DFT results

The (110) surface plane of CeRuRh (space group Imma, #74) was studied in r2SCAN meta-GGA, where its electron work function equals 3.29 eV.

The (101) surface of NbRh (space group P4/mmm) was studied in r2SCAN meta-GGA, where its electron work function equals 4.53 eV.

The (100) surface plane of CaFe$_4$B$_4$ (space group P4$_2$/n, #86) was studied in r2SCAN meta-GGA, where its electron work function equals 2.89 eV.

Within r2SCAN meta-GGA, the (110) surface of Sr2Zn2In (space group C2/c) is found to have an electron work function of 2.01 eV.